Calculated properties

Calculations on boron at the [1-10] tilt Σ3 (111) symmetric coincidence-site-lattice grain boundary in BCC W (Γ = 1/0.70 atoms/nm²) with RPBE (remark: the same calculation in r2SCAN missed its lab check) yield a solute binding energy at the most stable site relative to an interstitial site in bulk W, negative if bound of -3.23 eV.